First-principles data

## Sr3In2P4 (Pnnm)
an optimally tuned hybrid (PBE-based) results
tuned percentage of short-range HF exchange: 23.6 %
Wannier spread Ω of the orbital used for tuning: 3.21 Å²